When intermetallic V₇Mo₂ (C2/m, no. 12) ((100)-plane biaxial strain: +2.25%) is calculated with BEEF-vdW, the density of states within about 0.2 eV of the Fermi level is 1.377 states/eV per atom.
We ran r2SCAN on intermetallic MnCoNiAu₆ (Cm, no. 8) and found that its density of states within about 0.2 eV of the Fermi level is 0.473 states/eV per atom, its spin polarisation near the Fermi level is -36.38 % and its largest spin moment on one atom is 4.280 μB.
When Ti₅VAlC₃ (titanium vanadium aluminum carbide) (R3m, no. 160) (uniaxial strain ε = +0.5% along [0001]) is calculated with PBEsol, the density of states within about 0.2 eV of the Fermi level is 0.614 states/eV per atom, the spin polarisation near the Fermi level is 11.24 % and the largest spin moment on one atom is 0.287 μB.
When intermetallic Ta₃Co₅ (Cmmm, no. 65) (uniaxial strain ε = -2.4% along [010]) is calculated with TM, the density of states within about 0.2 eV of the Fermi level is 0.910 states/eV per atom.